{"formula": "C11H15BF2", "sg": "P-1", "xc": "r2SCAN+rVV10", "m_e* [m_0]": 3.70}
{"formula": "orthorhombic GdKMnS₃", "sg": "Cmcm", "xc": "r2SCAN+rVV10", "m_e* [m_0]": 3.30}
{"formula": "triclinic C₁₂H₈IN₃", "sg": "P1̄", "xc": "r2SCAN+rVV10", "m_e* [m_0]": 7.30}
{"formula": "BaLaMgRuO6", "sg": "I-4", "xc": "r2SCAN meta-GGA", "m_e* [m_0]": 2.10}
{"formula": "rhombohedral Np₃PaRb₃S₈", "sg": "R3̄m", "xc": "r2SCAN+rVV10", "m_e* [m_0]": 0.62}
{"formula": "rhombohedral Al₂GeNiO₆", "sg": "R3", "xc": "r2SCAN+U", "m_e* [m_0]": 14.00}
{"formula": "triclinic BiMnO₅V", "sg": "P1̄", "xc": "r2SCAN+U", "m_e* [m_0]": 4.20}
{"formula": "monoclinic Br₃Ca₆NP₂", "sg": "C2/m", "xc": "r2SCAN+rVV10", "m_e* [m_0]": 0.58}
{"formula": "cubic ordered LiBa₀.₅Sr₀.₅H₃", "sg": "Fm3̄m", "xc": "r2SCAN meta-GGA", "m_e* [m_0]": 0.42}
{"formula": "orthorhombic ZnPd(NH₃)₄(C₂O₄)₂·4H₂O", "sg": "I222", "xc": "r2SCAN+rVV10", "m_e* [m_0]": 11.00}
{"formula": "monoclinic CdSeO₄·H₂O", "sg": "P2₁/c", "xc": "r2SCAN meta-GGA", "m_e* [m_0]": 0.44}
{"formula": "triclinic niobium oxytrifluoride", "sg": "P1̄", "xc": "r2SCAN+rVV10", "m_e* [m_0]": 4.10}
{"formula": "monoclinic Ba₂F₁₀Ni₃", "sg": "C2/m", "xc": "r2SCAN+U", "m_e* [m_0]": 14.00}
{"formula": "tetragonal CrO₆Sr₂W", "sg": "I4/mmm", "xc": "r2SCAN+U", "m_e* [m_0]": 2.10}
{"formula": "monoclinic Cl₇Dy₂K", "sg": "P2₁/c", "xc": "r2SCAN+rVV10", "m_e* [m_0]": 2.10}
{"formula": "triclinic C₁₆H₂₃N₃O₆", "sg": "P1", "xc": "r2SCAN+rVV10", "m_e* [m_0]": 5.70}